{"compound": "CsVN2", "space_group": "Immm", "method": "HSE", "calculated VBM–CBM gap [eV]": 1.70}
{"compound": "Ba4Bi2Cd2O10(O2)", "space_group": "P1", "method": "r2SCAN+rVV10", "calculated lowest direct bandgap [eV]": 0.65}
{"compound": "LiCrTe2", "space_group": "I4_1/amd", "method": "r²SCAN", "formation energy [eV atom⁻¹]": -0.63}
{"compound": "Cs3InBiAs", "space_group": "Ima2", "method": "r2SCAN+rVV10", "magnetization M [Bohr magnetons per atom]": 0.00}
{"compound": "PdPtS2", "space_group": "Pmna", "system": "temperature: 300", "method": "Boltzmann equation in the hybrid HSE06", "average lattice thermal conductivity at room temperature (HSE06) [W/mK]": 51.5, "min. principal κL (300 K, BTE, HSE06) [W/mK]": 48.73, "lattice thermal conductivity anisotropy ratio κ_max/κ_min at room temperature (BTE, HSE06)": 1.14, "mean relative phonon linewidth at room temperature (BTE, HSE06) [%]": 0.20, "off-diagonal fraction κOD/κL at room temperature from phonon Boltzmann transport at the HSE06 level [%]": 0.00}
{"compound": "Ti3Al2O", "space_group": "P4_132", "method": "r²SCAN", "magnetization M [Bohr magnetons per atom]": 0.00}
{"compound": "Ca2P", "space_group": "R-3m", "method": "r²SCAN", "formation energy [eV atom⁻¹]": -1.02}
{"compound": "Sb4TeSe5", "space_group": "R3m", "method": "HSE", "calculated lowest direct bandgap [eV]": 0.25}